Li6Rh2O7 in P-1, no. 2
functional: r2SCAN
effective density of states at the valence band edge at 300 K: 7.4e+19 per cm³
valence-band separation E_v1 − E_v2 within the VBM spin channel: 0.25 eV
separation of the valence-band edges of the two spin channels: 0.25 eV

NH4Fe3(SO4)2(OH)6 in C2, no. 5
functional: r²SCAN+U+rVV10
effective density of states at the valence band edge at 300 K: 7.5e+20 per cm³
valence-band separation E_v1 − E_v2 within the VBM spin channel: 0.26 eV

LuTiF6 in Immm, no. 71
functional: r²SCAN+U
effective density of states at the valence band edge at 300 K: 7.2e+20 per cm³

BaNiF5 in P212121, no. 19
functional: r²SCAN+U
effective density of states at the valence band edge at 300 K: 1.3e+20 per cm³
valence-band separation E_v1 − E_v2 within the VBM spin channel: 0.00 eV
separation of the valence-band edges of the two spin channels: 0.90 eV

RbCuIrCl6 in C2, no. 5
functional: r²SCAN+rVV10
effective density of states at the valence band edge at 300 K: 2.9e+20 per cm³
valence-band separation E_v1 − E_v2 within the VBM spin channel: 0.12 eV
separation of the valence-band edges of the two spin channels: 0.11 eV

CaGd4O7 in P-1, no. 2
functional: r2SCAN
effective density of states at the valence band edge at 300 K: 2.6e+20 per cm³
valence-band separation E_v1 − E_v2 within the VBM spin channel: 0.01 eV
separation of the valence-band edges of the two spin channels: 0.06 eV

CsBiCuBr6 in P1
functional: r²SCAN+rVV10
effective density of states at the valence band edge at 300 K: 2e+20 per cm³
valence-band separation E_v1 − E_v2 within the VBM spin channel: 0.11 eV
separation of the valence-band edges of the two spin channels: 0.02 eV

Fr3AmSb2O6 in P-3m1, no. 164
functional: r2SCAN
effective density of states at the valence band edge at 300 K: 8.5e+20 per cm³
valence-band separation E_v1 − E_v2 within the VBM spin channel: 0.00 eV
separation of the valence-band edges of the two spin channels: 1.49 eV

AgPuF5 in C2/c, no. 15
functional: r2SCAN
effective density of states at the valence band edge at 300 K: 3.6e+20 per cm³
valence-band separation E_v1 − E_v2 within the VBM spin channel: 0.00 eV
separation of the valence-band edges of the two spin channels: 0.17 eV

Cs4ScNp3S8 in R-3m, no. 166
functional: r²SCAN+rVV10
effective density of states at the valence band edge at 300 K: 5e+19 per cm³
valence-band separation E_v1 − E_v2 within the VBM spin channel: 0.00 eV
separation of the valence-band edges of the two spin channels: 2.17 eV

K2PuTiTe4 in P2/m, no. 10
functional: r²SCAN+rVV10
effective density of states at the valence band edge at 300 K: 4.3e+18 per cm³
valence-band separation E_v1 − E_v2 within the VBM spin channel: 0.38 eV
separation of the valence-band edges of the two spin channels: 0.66 eV

PbEu2I6 in R-3m, no. 166
functional: r²SCAN+rVV10
effective density of states at the valence band edge at 300 K: 1e+21 per cm³
valence-band separation E_v1 − E_v2 within the VBM spin channel: 0.00 eV
separation of the valence-band edges of the two spin channels: 2.37 eV

C18H10Cl8CuF4N2S2 in P-1, no. 2
functional: r²SCAN+rVV10
effective density of states at the valence band edge at 300 K: 2.4e+20 per cm³
valence-band separation E_v1 − E_v2 within the VBM spin channel: 0.58 eV
separation of the valence-band edges of the two spin channels: 0.55 eV

Rb2LiGdBr6 in Fm-3m, no. 225
functional: r²SCAN+rVV10
effective density of states at the valence band edge at 300 K: 3.8e+20 per cm³
valence-band separation E_v1 − E_v2 within the VBM spin channel: 0.00 eV
separation of the valence-band edges of the two spin channels: 0.00 eV

K2PtPu3O12 in P1, no. 1
functional: r2SCAN
effective density of states at the valence band edge at 300 K: 3.3e+20 per cm³
valence-band separation E_v1 − E_v2 within the VBM spin channel: 0.07 eV
separation of the valence-band edges of the two spin channels: 0.01 eV

CsTlTcF6 in P42nm, no. 102
functional: r2SCAN
effective density of states at the valence band edge at 300 K: 1.8e+21 per cm³
valence-band separation E_v1 − E_v2 within the VBM spin channel: 0.00 eV
separation of the valence-band edges of the two spin channels: 1.96 eV

LiCa2CoN2 in P42/mnm, no. 136
functional: r2SCAN
effective density of states at the valence band edge at 300 K: 4.4e+20 per cm³
valence-band separation E_v1 − E_v2 within the VBM spin channel: 0.00 eV
separation of the valence-band edges of the two spin channels: 0.44 eV

CsPu(AsO4)2 in P-3
functional: r2SCAN
effective density of states at the valence band edge at 300 K: 6.1e+20 per cm³
valence-band separation E_v1 − E_v2 within the VBM spin channel: 0.00 eV
separation of the valence-band edges of the two spin channels: 0.27 eV

CsCdNpSe3 in Cmcm, no. 63
functional: r²SCAN+rVV10
effective density of states at the valence band edge at 300 K: 1.2e+20 per cm³
valence-band separation E_v1 − E_v2 within the VBM spin channel: 0.00 eV
separation of the valence-band edges of the two spin channels: 1.63 eV

Mg2Cr3O8 in P-1, no. 2
functional: r²SCAN+U
effective density of states at the valence band edge at 300 K: 1.1e+20 per cm³
valence-band separation E_v1 − E_v2 within the VBM spin channel: 0.08 eV
separation of the valence-band edges of the two spin channels: 1.20 eV

C20H34N2NiO4P2S4 in P-1, no. 2
functional: r²SCAN+rVV10
effective density of states at the valence band edge at 300 K: 2.7e+20 per cm³
valence-band separation E_v1 − E_v2 within the VBM spin channel: 0.36 eV
separation of the valence-band edges of the two spin channels: 0.66 eV

FeGaO3 in P1
functional: r²SCAN+U
effective density of states at the valence band edge at 300 K: 1.8e+20 per cm³
valence-band separation E_v1 − E_v2 within the VBM spin channel: 0.08 eV
separation of the valence-band edges of the two spin channels: 0.12 eV

CeAmZr2O7 in Imma, no. 74
functional: r²SCAN+U
effective density of states at the valence band edge at 300 K: 7.9e+20 per cm³
valence-band separation E_v1 − E_v2 within the VBM spin channel: 0.01 eV
separation of the valence-band edges of the two spin channels: 2.68 eV

Sr3ZnIrO6 in C2/c, no. 15
functional: r2SCAN
effective density of states at the valence band edge at 300 K: 6.7e+19 per cm³
valence-band separation E_v1 − E_v2 within the VBM spin channel: 0.26 eV
separation of the valence-band edges of the two spin channels: 0.20 eV

Na4FeAl3O8 in P1, no. 1
functional: r²SCAN+U
effective density of states at the valence band edge at 300 K: 1.1e+21 per cm³
valence-band separation E_v1 − E_v2 within the VBM spin channel: 0.01 eV
separation of the valence-band edges of the two spin channels: 0.38 eV

Sr2YbPaO6 in R-3m, no. 166
functional: r2SCAN
effective density of states at the valence band edge at 300 K: 3.6e+20 per cm³
valence-band separation E_v1 − E_v2 within the VBM spin channel: 0.03 eV
separation of the valence-band edges of the two spin channels: 0.44 eV

ordered ZnW0.5Mo0.5O3 in P21/c, no. 14
functional: r²SCAN+U
effective density of states at the valence band edge at 300 K: 1.5e+20 per cm³
valence-band separation E_v1 − E_v2 within the VBM spin channel: 0.00 eV
separation of the valence-band edges of the two spin channels: 2.02 eV

RbCuMnCl5 in C2/c, no. 15
functional: r²SCAN+U+rVV10
effective density of states at the valence band edge at 300 K: 4.4e+19 per cm³
valence-band separation E_v1 − E_v2 within the VBM spin channel: 0.29 eV
separation of the valence-band edges of the two spin channels: 0.82 eV

Cs2AgPdO4 in Amm2, no. 38
functional: r2SCAN
effective density of states at the valence band edge at 300 K: 1.6e+20 per cm³
valence-band separation E_v1 − E_v2 within the VBM spin channel: 0.01 eV
separation of the valence-band edges of the two spin channels: 0.13 eV

TlPu(AsO4)2 in C2/m, no. 12
functional: r2SCAN
effective density of states at the valence band edge at 300 K: 2.1e+20 per cm³
valence-band separation E_v1 − E_v2 within the VBM spin channel: 0.22 eV
separation of the valence-band edges of the two spin channels: 0.09 eV

Cu2NiV3(PO4)6 in P1, no. 1
functional: r²SCAN+U
effective density of states at the valence band edge at 300 K: 1e+21 per cm³
valence-band separation E_v1 − E_v2 within the VBM spin channel: 0.24 eV
separation of the valence-band edges of the two spin channels: 0.55 eV

CsHgAl2Cl8 in R-3
functional: r²SCAN+rVV10
effective density of states at the valence band edge at 300 K: 1.1e+21 per cm³
valence-band separation E_v1 − E_v2 within the VBM spin channel: 2.05 eV
separation of the valence-band edges of the two spin channels: 2.04 eV